Computed values

A (110) slab of Nb<sub>5</sub>Cr<sub>4</sub>Fe (P4/mmm) (6.5 Å thick film) was studied in HSE03 (remark: doubtful: it includes the strain energy of another functional's geometry), where its surface energy per unit area equals 1.94 J/m^2.

Within SG4, the (100) surface of K2NiF4-type Ca2SiO4 (I4/mmm) (3.6 Å film) is found to have a surface energy per unit area of 0.99 J/m^2.

The (001) surface of CaPd4P2 (P42/mnm) (7.4 Å film) was studied in HSE06 (remark: doubtful: it includes the strain energy of another functional's geometry), where its surface energy per unit area equals 1.31 J/m^2.

A (110) slab of Sr<sub>2</sub>MgBi<sub>2</sub> (Cmc2<sub>1</sub>) (14.1 Å thick film) was studied in r²SCAN, where its surface energy per unit area equals 0.76 J/m^2.

A (110) slab of Fe<sub>2</sub>Ir<sub>3</sub>Zn (P4/mmm) (7.6 Å thick film) was studied in r²SCAN (remark: doubtful: it includes the strain energy of another functional's geometry), where its surface energy per unit area equals 2.36 J/m^2.

A (100) slab of SrMgZnGe<sub>2</sub> (I-4m2) (4.4 Å thick film) was studied in r2SCAN+SOC, where its surface energy per unit area equals 0.84 J/m^2.

The (110) surface of Hf3RuZn2 (P4/mmm) (6.9 Å film) was studied in r²SCAN, where its surface energy per unit area equals 1.97 J/m^2.

A (010) slab of IrCoNiAl<sub>3</sub> (Amm2) (6.2 Å thick film) was studied in HSE06 (remark: doubtful: it includes the strain energy of another functional's geometry), where its surface energy per unit area equals 1.93 J/m^2.

Within LDA, a (11-20) slab of Na<sub>2</sub>Li<sub>2</sub>CaBi<sub>2</sub> (R-3m) (12.3 Å thick film) (remark: doubtful: it includes the strain energy of another functional's geometry) is found to have a surface energy per unit area of 0.52 J/m^2.

A (110) slab of In<sub>3</sub>NP<sub>2</sub> (Cmc2<sub>1</sub>) (3.8 Å thick film) was studied in MACE-MPA-0 (machine-learned potential), where its surface energy per unit area equals 0.45 J/m^2.

A (101) slab of Mn<sub>5</sub>Fe<sub>2</sub>Ni<sub>3</sub> (P4/mmm) (11.2 Å thick film) was studied in PBEsol, where its surface energy per unit area equals 2.65 J/m^2.

A (001) slab of CsBH<sub>4</sub> (F-43m) (7.2 Å thick film) was studied in r2SCAN+D3(BJ), where its surface energy per unit area equals 0.14 J/m^2.

The (110) surface of NiB (I41/amd) (4.1 Å film) was studied in HSE06 (remark: doubtful: it includes the strain energy of another functional's geometry), where its surface energy per unit area equals 1.72 J/m^2.

A (100) slab of Mg<sub>2</sub>ScSn<sub>3</sub> (Cmmm) (9.0 Å thick film) was studied in MACE-MPA-0 (machine-learned potential), where its surface energy per unit area equals 0.61 J/m^2.

A (001) slab of Sc<sub>4</sub>FeTe (C2/c) (10.1 Å thick film) was studied in HISS (remark: doubtful: it includes the strain energy of another functional's geometry), where its surface energy per unit area equals 1.38 J/m^2.

A (10-11) slab of Y<sub>4</sub>Pd<sub>2</sub>Ag (R-3m) (8.4 Å thick film) was studied in HISS (remark: doubtful: it includes the strain energy of another functional's geometry), where its surface energy per unit area equals 0.87 J/m^2.